First-principles data

InGaZnO₄ in the amorphous phase, O atom (neighbours Ga at 1.83 Å (which has 4 O), Zn at 2.02 Å (5 O), In at 2.06 Å (5 O)), defect-free, quenched sample 5, 1 eV broadening, energy scale calibrated to ZnO's measured peak by r2SCAN with a full core hole (remark: not checked against measurements; a learned potential made the glass) → O K-edge absorption intensity at the top of peak 1 of 3 (as a cross section) 0.76 Mb, O K-edge XAS peak cross-section (peak 2 of 3) 0.82 Mb, O K-edge XAS peak height (absolute cross section, 3rd of 3 peaks) 0.92 Mb
amorphous In-Ga-Zn oxide (In:Ga:Zn = 1:1:2), O atom (neighbours Ga at 1.82 Å (which has 4 O), Zn at 1.94 Å (4 O), In at 2.19 Å (5 O)), defect-free, quenched sample 3, rearranged to a lower form, 1 eV broadening, energy scale calibrated to ZnO's measured peak by r2SCAN with half a core hole (remark: not checked against measurements; a learned potential made the glass) → O K-edge absorption intensity at the top of peak 1 of 3 (as a cross section) 1.26 Mb, O K-edge XAS peak cross-section (peak 2 of 3) 1.04 Mb, O K-edge XAS peak height (absolute cross section, 3rd of 3 peaks) 1.12 Mb